DFT results

1. oxygen on the (0001) face of ruthenium subjected to -2% strain: r2SCAN (our DFT code, four layers) O adatom adsorption energy (1/4 ML) -2.89 eV, energy of adsorption of additional oxygen from 1/4 up to 1/2 monolayer coverage -2.31 eV, differential O adsorption energy from 1/2 to 1 ML -1.65 eV, work function change at 1/4 ML 0.18 eV
2. As hopping along Ge(for Si³⁺)-NH(for O)-Si⁴⁺ at a Si(111)/SiO2 interface, model A (across 33: Si-O-Si 149°) at -1.2% strain: PET-MAD (a learned potential) formation energy E$_f$ relative to the atom in bulk crystalline Si 3.45 eV, energy change ΔE of the diffusion jump 0.780 eV
3. Sb_Si defect coordinated to 1 Ge and 3 Si at site 1 in plane 4 of Si$_{0.5}$Ge$_{0.5}$/a-Ti$_{0.50}$(Si,Ge)0.50 junction sample 21: HSE06+SOC segregation energy ΔE$_{seg}$ vs. bulk -0.516 eV, Φ$_{Bn}$ shift -0.767 eV
4. Si hopping along Si³⁺-O-Si⁴⁺ at a Si(110)/SiO2 interface, model C (across 32: Si-O-Si 155°) at -4.0% strain: PET-MAD (a learned potential) formation energy E$_f$ relative to the atom in bulk crystalline Si 4.76 eV, migration barrier 0.985 eV
5. substitutional In on Si site 1 (2 Ge and 2 Si neighbours) in plane 4 of the a-Ti$_{0.50}$(Si,Ge)0.50/Si$_{0.5}$Ge$_{0.5}$ contact (wide sample 7): HSE06+SOC segregation energy ΔE$_{seg}$ vs. bulk -0.392 eV, Φ$_{Bn}$ shift 0.300 eV
6. (10-15) GB in Ru with C occupying interstitial sites 1 and 3 and substituting for Ru at the compressed site: PET-MAD (a learned potential) segregation energy normalised per defect -1.11 eV, boundary energy γ 0.0702 J/m2, GB expansion e$_{GB}$ 0.545 Å
7. O/Al(1 ML)/Ag/Al(111) system subjected to +7% strain: BEEF-vdW (VASP, free layers: 2, k points: 12, layers: 4) O adatom adsorption energy (1/4 ML) -4.20 eV, energy of adsorption of additional oxygen from 1/4 up to 1/2 monolayer coverage -4.51 eV
8. Cu Σ3(112) grain boundary: PET-MAD (a learned potential, grain ang: 22, relaxed ang: 16) boundary energy γ 0.647 J/m2, GB expansion e$_{GB}$ 0.0928 Å
9. H$_3$SiH$_2$Si–Cl bond activation via BCl insertion: OrbMol (a learned potential, on PBE0 structures) BE of the complex 5.61 kJ/mol, insertion barrier height 16.93 kJ/mol, E(products) − E(reactants) -239.08 kJ/mol
10. Ga-doped a-Ti$_{0.33}$(Si,Ge)0.67/Si$_{0.5}$Ge$_{0.5}$ contact (sample 3, dopant on Ge site 6 of the film, next to 3 Ti, 1 Ge and 2 Si): a tunnelling model on HSE06+SOC base-10 logarithm of the contact resistivity in Ω·cm² -8.78
11. oxygen on W(110) at +8% strain: PET-MAD (a learned potential) O adatom adsorption energy (1/4 ML) -5.08 eV, energy of adsorption of additional oxygen from 1/4 up to 1/2 monolayer coverage -4.98 eV, differential O adsorption energy from 1/2 to 1 ML -4.49 eV, ν$_⊥$(O) at 1/4 ML 449 cm-1
12. C for Ge in plane 2 (site 5, with 3 Ge and 1 Si as neighbours) at a contact of amorphous Ti0.50(Si,Ge)0.50 on Si0.5Ge0.5, wide sample 9: HSE06 (our DFT code, unrelaxed) segregation energy ΔE$_{seg}$ vs. bulk 0.29 eV, Φ$_{Bn}$ shift 0.0153 eV
13. (10-11) grain boundary in Ru with O at interstitial site 1, in a 2-fold supercell: r2SCAN (our DFT code, on a learned potential's structure) RA 0.5791 fΩ m²
14. Σ3 (110) twist boundary in molybdenum with interstitial carbon at position 2: r2SCAN (VASP, on a learned potential's structure, coarse mesh) segregation energy normalised per defect -1.10 eV, boundary energy γ -0.111 J/m2
15. O hopping along Si³⁺-S(for O)-Ge(for Si⁴⁺) at a Si(001)/SiO2 interface, model A (across 2: Si-O-Si 124°) at -3.0% strain: PET-MAD (a learned potential) formation energy E$_f$ relative to the atom in bulk crystalline Si 1.88 eV, migration barrier 1.49 eV
16. (110) twist grain boundary (Σ = 3) of Mo with a solute S atom in place of the tight-site Mo atom: PET-MAD (a learned potential, grain ang: 18, relaxed ang: 13) segregation energy normalised per defect -0.823 eV, GB expansion e$_{GB}$ 0.669 Å
17. Σ5(310) Mo GB with B_i at site 1: DFT-r2SCAN segregation energy normalised per defect -3.82 eV, boundary energy γ -2.05 J/m2, GB expansion e$_{GB}$ 0.468 Å, RA 1.449 fΩ m²
18. substitutional P on Si site 1 (1 Ge and 3 Si neighbours) in plane 3 of the a-Ti$_{0.50}$(Si,Ge)0.50/Si$_{0.5}$Ge$_{0.5}$ contact (wide sample 10): a tunnelling model on r2SCAN (VASP, relaxed) base-10 logarithm of the contact resistivity in Ω·cm² -9.17
19. C jump across site 39 (∠Si–O–Si = 158°) in Si(111)/SiO$_2$ interface model A along C–C–C (C substituting for Si³⁺, O and Si⁴⁺, in that order): PET-MAD (a learned potential) energy change ΔE of the diffusion jump 0.000 eV, migration barrier 2.59 eV
20. As dopant occupying Si site 4 in plane 2 of an amorphous Ti$_{0.50}$Si$_{0.50}$ contact to Si (3 Ti and 3 Si nearest neighbors, sample 17): r2SCAN (VASP, relaxed, force limit: 0.01) segregation energy ΔE$_{seg}$ vs. bulk -0.683 eV, Φ$_{Bn}$ shift -0.190 eV, volume expansion caused by the dopant 3.38 Å^3
21. a (10-14) grain boundary in Ru with C in hole 1 and C in hole 2 and S for its tight atom: PET-MAD (a learned potential) segregation energy normalised per defect -1.00 eV, boundary energy γ -0.187 J/m2, GB expansion e$_{GB}$ 0.739 Å
22. oxygen on the (111) face of iridium subjected to -4.8% strain: the mean of r2SCAN and BEEF-vdW O adatom adsorption energy (1/4 ML) -1.34 eV, energy of adsorption of additional oxygen from 1/4 up to 1/2 monolayer coverage -0.975 eV, work function change at 1/4 ML 0.40 eV, ν$_⊥$(O) at 1/4 ML 528 cm-1, energy change ΔE for reversing the order of the top two layers beneath an oxygen adlayer 0.00 eV/atom
23. Al-for-Si substitution at plane 2, site 3 (4-fold coordinated by Si) in a-Ti$_{0.33}$Si$_{0.67}$-on-Si contact sample 1: r2SCAN (VASP, unrelaxed) segregation energy ΔE$_{seg}$ vs. bulk -0.837 eV, Φ$_{Bn}$ shift 0.283 eV
24. Be hopping along O-Ge(for Si⁴⁺)-O at a Si(110)/SiO2 interface, model B (around 8: Si-O-Si 129° and 139°): PET-MAD (a learned potential) energy change ΔE of the diffusion jump 0.189 eV, migration barrier 1.23 eV
25. Σ13(510) W grain boundary with B and N at interstitial sites 1 and 2, respectively: PET-MAD (a learned potential) segregation energy normalised per defect -3.06 eV, boundary energy γ -1.60 J/m2, GB expansion e$_{GB}$ 0.514 Å
26. Σ17(223) copper grain boundary with the atom at the large-volume site removed and the atom at the small-volume site replaced by sulfur: PET-MAD (a learned potential) segregation energy normalised per defect -0.508 eV, GB expansion e$_{GB}$ 0.877 Å
27. oxygen on the (111) face of rhodium: HSE06 (VASP, free layers: 2, layers: 4) O adatom adsorption energy (1/4 ML) -2.04 eV, energy of adsorption of additional oxygen from 1/4 up to 1/2 monolayer coverage -1.60 eV, work function change at 1/4 ML 1.08 eV
28. oxygen on the (111) face of aluminum subjected to +0.5% strain: BEEF-vdW (VASP) O adatom adsorption energy (1/4 ML) -4.14 eV, energy of adsorption of additional oxygen from 1/4 up to 1/2 monolayer coverage -4.61 eV, differential O adsorption energy from 1/2 to 1 ML -4.94 eV, work function change at 1/4 ML 0.36 eV, ν$_⊥$(O) at 1/4 ML 380 cm-1
29. Pd hopping along S(for O)-Si⁴⁺-S(for O) in amorphous SiO2, model A (around 30: Si-O-Si 127° and 132°): PET-MAD (a learned potential) energy change ΔE of the diffusion jump 0.0441 eV, migration barrier 0.392 eV
30. O/Ru/Os/Ru(0001): BEEF-vdW (Quantum ESPRESSO) O adatom adsorption energy (1/4 ML) -2.61 eV, work function change at 1/4 ML 0.60 eV
31. Pt hopping along Si⁴⁺-O-Si⁴⁺ in amorphous SiO2, model A (across 5: Si-O-Si 125°) with charge +1: r2SCAN (CP2K, on a learned potential's structure) energy change ΔE of the diffusion jump 0.437 eV, migration barrier 0.437 eV
32. a Σ11(113) grain boundary in Ir with H in hole 1: DFT-r2SCAN segregation energy normalised per defect -0.416 eV, boundary energy γ 0.0539 J/m2, GB expansion e$_{GB}$ 0.268 Å, RA 0.329 fΩ m²